DFT results

* W2MoGeSi5 [Cm], +3% biaxial strain in the (001) plane, other dimensions held: DFT (r2SCAN) mean distance to the nearest neighbour 2.615 Å, shortest distance from W to its first shell of neighbours 2.586 Å, longest distance from W to its first shell of neighbours 2.755 Å
* PdNiSn2 [Pmc21, no. 26], +3% uniaxial strain along [010], other dimensions held: DFT-PBEsol mean distance to the nearest neighbour 2.588 Å, shortest distance from Sn to its first shell of neighbours 2.557 Å, longest distance from Sn to its first shell of neighbours 2.915 Å